Simulation summary

## IrCu (P4/nmm), (001) surface
RPBE results
H adsorption energy (RPBE): 0.04 eV
*CO adsorption energy ΔE from RPBE: -0.899 eV
difference in adsorption energy (H minus CO) calculated with the RPBE functional: 0.94 eV

## cubic Ni$_3$CuO (310) surface (Pm-3m)
RPBE results
H adsorption energy (RPBE): -0.63 eV
S adsorption energy (RPBE): -2.24 eV
hydrogen adsorption energy minus sulfur adsorption energy calculated with the RPBE functional: 1.61 eV

## monoclinic Ti$_3$Nb$_2$C$_4$ (31-2) surface (C2/m)
RPBE results
H adsorption energy (RPBE): -0.85 eV

## orthorhombic LiCu$_2$O$_2$ (001) surface (Pnma)
RPBE results
remark: relaxed again to a volume 9% larger than its try's
H adsorption energy (RPBE): 0.10 eV
*CH$_3$ adsorption energy ΔE from RPBE: 1.45 eV
difference in adsorption energy (H minus CH$_3$) calculated with the RPBE functional: -1.35 eV